Computed values

| crystal | symmetry | functional | mean atoms-in-molecules (AIM) basin volume for Rb [Å³] | mean atoms-in-molecules (AIM) basin volume for Ra [Å³] | mean atoms-in-molecules (AIM) basin volume for Cd [Å³] | mean atoms-in-molecules (AIM) basin volume for O [Å³] |
|---|---|---|---|---|---|---|
| Rb<sub>2</sub>RaCd<sub>2</sub>O<sub>4</sub> | C2/m | DFT-r2SCAN | 28.0 | 27.5 | 21.6 | 17.2 |